Computed values

MGGAC gives monoclinic yttrium niobate a hole effective mass (harmonic mean over directions) of 1.805 m0.
r²SCAN+D4 gives tetragonal SrCdBiH [P4/nmm] a hole effective mass (harmonic mean over directions) of 0.304 m0 and a median optical transition energy E_med of 3.132 eV.
GGA-PBEsol predicts that In2BrCl [Pmmn] (2 + 2 superlattice) (remark: doubtful) has a hole effective mass (harmonic mean over directions) of 0.251 m0.
r²SCAN gives monoclinic CaBiSbO4 [C2/m] ((2+2) SL) (remark: doubtful) a hole effective mass (harmonic mean over directions) of 2.845 m0.
vdW-DF2 predicts that tetragonal Fr2PtH2 [I4/mmm] (remark: doubtful) has a hole effective mass (harmonic mean over directions) of 3.264 m0.
r²SCAN predicts that orthorhombic Mg2SeS [Pca2_1] ((2+2) SL) (remark: doubtful) has a hole effective mass (harmonic mean over directions) of 0.765 m0.
r²SCAN predicts that tetragonal MgCdSe2 [I-42d] has a hole effective mass (harmonic mean over directions) of 0.426 m0.
MS0 gives monoclinic KNaIn2As2 [P2_1/m] ((2+2) SL) (remark: doubtful) a hole effective mass (harmonic mean over directions) of 0.918 m0.